Computed values

At the HSE06 level, the vacancy-vacancy pair (V_{O}–V_{Be}) in wurtzite BeO (most stable geometry for each charge state) (remark: not checked against measurements) shows a charge-state -2 relaxation volume, Fermi level pinned to the valence band edge of 2.4 Å^3, a relaxation volume (charge state -2, electron reservoir at the CBM) of -13.6 Å^3, a linear strain dependence of the formation energy under in-plane biaxial tension on (001), defect charge -2, Fermi level pinned at the valence band edge of -155 meV/% and a strain coefficient of the formation energy for uniaxial stress along [100], tension positive, charge state q = -2, E_F = VBM of -58 meV/%.
At the CCSD(T)//ωB97X-D3(BJ) level, the gas-phase dissociation ScMe2(OH) → ScMe2 + OH (remark: not checked against measurements) shows a 0 K bond dissociation energy of 5.74 eV.